Computed values

r²SCAN+U run on BaCu2O4 (Pnma), temperature: 300 finished: κL along c at 300 K (r2SCAN+U, phonon BTE) = 20.78 W m⁻¹ K⁻¹
r²SCAN+U run on Tl2Ni2O7 (Fd-3m), temperature: 300 finished: κL along c at 300 K (r2SCAN+U, phonon BTE) = 5.70 W m⁻¹ K⁻¹
r²SCAN+U run on MgTiB2O6 (R-3), temperature: 300 finished: κL along c at 300 K (r2SCAN+U, phonon BTE) = 10.22 W m⁻¹ K⁻¹
r²SCAN+U run on TaCuO3 (R-3c), temperature: 300 finished: κL along c at 300 K (r2SCAN+U, phonon BTE) = 6.69 W m⁻¹ K⁻¹
r²SCAN+U run on CuKO2 (Cmcm), temperature: 300 finished: κL along c at 300 K (r2SCAN+U, phonon BTE) = 13.25 W m⁻¹ K⁻¹
r²SCAN+U run on Rb5Cu5O8(O2)2 (C2/m), temperature: 300 finished: κL along c at 300 K (r2SCAN+U, phonon BTE) = 0.71 W m⁻¹ K⁻¹
r²SCAN+U run on Mo6ScSm7O30 (R-3), temperature: 300 finished: κL along c at 300 K (r2SCAN+U, phonon BTE) = 1.62 W m⁻¹ K⁻¹
r²SCAN+U run on NaCuO2 (Cmcm), temperature: 300 finished: κL along c at 300 K (r2SCAN+U, phonon BTE) = 6.38 W m⁻¹ K⁻¹
r²SCAN+U run on VO5As (C2), temperature: 300 finished: κL along c at 300 K (r2SCAN+U, phonon BTE) = 7.19 W m⁻¹ K⁻¹
r²SCAN+U run on TiRhSbO6 (P42nm), temperature: 300 finished: κL along c at 300 K (r2SCAN+U, phonon BTE) = 24.26 W m⁻¹ K⁻¹
r²SCAN+U run on spinel Co2MgO4, temperature: 300 finished: κL along c at 300 K (r2SCAN+U, phonon BTE) = 68.60 W m⁻¹ K⁻¹
r²SCAN+U run on CoBeCuO3 (R3m), temperature: 300 finished: κL along c at 300 K (r2SCAN+U, phonon BTE) = 68.22 W m⁻¹ K⁻¹
r²SCAN+U run on Cu3AgO2 (R-3m), temperature: 300 finished: κL along c at 300 K (r2SCAN+U, phonon BTE) = 3.26 W m⁻¹ K⁻¹
r²SCAN+U run on MoLu2O6 (C2/c), temperature: 300 finished: κL along c at 300 K (r2SCAN+U, phonon BTE) = 3.13 W m⁻¹ K⁻¹
r²SCAN+U run on WV2O8 (P21/c), temperature: 300 finished: κL along c at 300 K (r2SCAN+U, phonon BTE) = 1.70 W m⁻¹ K⁻¹
r²SCAN+U run on CoKO2 (R-3m), temperature: 300, grain: 20 finished: κL along c at 300 K (r2SCAN+U, phonon BTE) = 16.01 W m⁻¹ K⁻¹
r²SCAN+U run on NiBaO3 (Pnma), temperature: 300 finished: κL along c at 300 K (r2SCAN+U, phonon BTE) = 3.09 W m⁻¹ K⁻¹
r²SCAN+U run on delafossite CoAgO2 (R-3m), temperature: 300 finished: κL along c at 300 K (r2SCAN+U, phonon BTE) = 42.09 W m⁻¹ K⁻¹
r²SCAN+U run on 3R-GaCuO2, temperature: 300 finished: κL along c at 300 K (r2SCAN+U, phonon BTE) = 41.82 W m⁻¹ K⁻¹, Δκ_lat/κ_lat on full isotopic enrichment of every element (r2SCAN+U, 300 K) = 1.8 %
r²SCAN+U run on Cu3CsO2 (P-3m1), temperature: 300 finished: κL along c at 300 K (r2SCAN+U, phonon BTE) = 0.50 W m⁻¹ K⁻¹
r²SCAN+U run on Co2BeO4 (Fd-3m), temperature: 300 finished: κL along c at 300 K (r2SCAN+U, phonon BTE) = 78.52 W m⁻¹ K⁻¹
r²SCAN+U run on corundum-type Co2O3, temperature: 300 finished: κL along c at 300 K (r2SCAN+U, phonon BTE) = 115.58 W m⁻¹ K⁻¹
r²SCAN+U run on NiO2 (Fd-3m), temperature: 300 finished: κL along c at 300 K (r2SCAN+U, phonon BTE) = 96.03 W m⁻¹ K⁻¹